Computed values

compound, symmetry, case, method, remark, result
D019 Mg0.25Cd0.75, -, r2SCAN structure, r²SCAN + spin-orbit coupling, -, ballistic conductance per unit area across the (0001) plane 0.567 ×10¹⁵ S/m²; ballistic conductance per unit area across the (10-10) plane 0.563 ×10¹⁵ S/m²; ballistic conductance per unit area across the (11-20) plane 0.574 ×10¹⁵ S/m²; ballistic conductance per unit area across the (10-11) plane 0.587 ×10¹⁵ S/m²
reduced-density amorphous InGaZnO4 (ρ = 5.24 g cm⁻³), -, "O atom (bonded to 2 In and 2 Zn; 3.70 Å from the defect) at an O vacancy holding two H (charge +2; as one H on metal and a hydroxyl; the missing O was bonded to 2 In and 2 Zn; nearest metals In at 2.0 Å, In at 2.2 Å, Zn at 2.2 Å, Zn at 2.3 Å and Ga at 3.4 Å)", r²SCAN, "not checked against measurements; a learned potential made the glass; without the cell's charged background, about 0.2 eV higher per unit of positive charge; with the core hole its sign may differ", "initial-state chemical shift of the O 1s binding energy from its mean in the defect-free film 0.03 eV; O 1s binding energy shift in the initial-state approximation, relative to the same atom without the defect 0.32 eV"
Si3N4/Si(111), -, N atom (bonded to 1 H at 1.02 Å and 3 Si at 1.82 to 1.88 Å; 5.2 Å into the amorphous Si3N4 from the interface) in a stack, HSE06, one small model of the interface, "q_N (IAO, ground state) -0.91 e"
4H-SiC, P63mc, "Mg on Si's site next to interstitial C, 4H polytype, charge -2, Cs symmetry, local vibrational mode: the highest of 3, mainly a stretch of C-C", r²SCAN, -, harmonic isotopic shift Δν relative to ¹²C on ¹³C labeling of the defect's C atom -30.8 1/cm; change in harmonic wavenumber when one carbon-12 atom 1.33 Å from the defect's carbon is replaced by carbon-13 -30.6 1/cm
Si, Fd-3m, "interstitial La at the 90° Shockley partial, Burgers vector 1/6⟨112⟩, line along ⟨110⟩, glide plane (111), core structure: glide set, with the double-period reconstruction, one defect per 15.4 Å of line", r²SCAN, this method missed its lab check, "Eb to the dislocation (q = +1, Eb > 0 attractive) 2.81 eV"
solid Al2(C7H8NO)2(Me)4 (C7H8NO has SMILES CC([O-])c1ccccn1), -, "molecular crystal, space group P2/c, 2 formula units per primitive cell, hypothetical packing copied from the Ga analogue", rev-vdW-DF2, -, shortest intermolecular aluminum–carbon contact distance 4.23 Å
MgO, Fm-3m, "Sn on Mg's site, charge +2, no free-carrier scattering, 1e20 defects/cm³", PBEsol (partly with r²SCAN force constants) + T-matrix and Boltzmann transport, the same calculation in r2SCAN missed its lab check on dopants that give free carriers; the defect's scattering is probably a little low, average inverse phonon lifetime due to defects at 2 THz 1.8 ns⁻¹; average inverse phonon lifetime due to defects at 3 THz 14 ns⁻¹; average inverse phonon lifetime due to defects at 4 THz 110 ns⁻¹; average inverse phonon lifetime due to defects at 6 THz 150 ns⁻¹; average inverse phonon lifetime due to defects at 8 THz 90 ns⁻¹; average inverse phonon lifetime due to defects at 12 THz 200 ns⁻¹
β-Si3N4, P63/m, "O_i–P_Si, charge 0, spin 1/2, about Cs symmetry, nucleus: N with 2 Si at 1.72 Å, with the most spin", r²SCAN on HSE06 geometries, -, ¹⁴N nuclear quadrupole coupling constant 5.01 MHz; spin-up minus spin-down electron count in the atom's Voronoi cell 0.759 electrons
polar orthorhombic (Pca21) ZrO2 with Cr on 6.25% of the cation sites and compensating vacancies on 1.56% of the O sites, -, "stress-free, one quasi-random Zr30Cr2O63 cell", r²SCAN+rVV10, -, Cr effective coordination number 5.5; average length of bonds to Cr 2.004 Å; Zr effective coordination number 6.6; average length of bonds to Zr 2.139 Å; O effective coordination number 3.4; average length of bonds to O 2.131 Å
gaseous TiMe3, -, name: trimethyltitanium, ωB97M-V//ωB97X-D3(BJ), a ground state's spin is unsure, Ti-centred 3d character of the orbital holding the additional electron in the structurally relaxed anion 94 %; r.m.s. radius of the attached electron's orbital in the geometry-optimised anion 1.1 Å
CHC(C)O adsorbed on Rh(211) precovered with 5.6 O per nm², -, 1.07 nm² cell, rev-vdW-DF2, the search may have missed a lower arrangement of the layer, minimum adsorbate–surface C–Rh distance 1.93 Å; length of the longest C-C bond within the adsorbed species 1.50 Å; C-H bond length of the adsorbed species 1.10 Å; C-O bond length of the adsorbed species 1.22 Å
electron-induced ion-pair dissociation of gaseous GeF3(NH2) into NH2⁺ and GeF3⁻, -, -, ωB97M-V//ωB97X-D3(BJ), not checked against measurements, thermochemical onset at 0 K 11.12 eV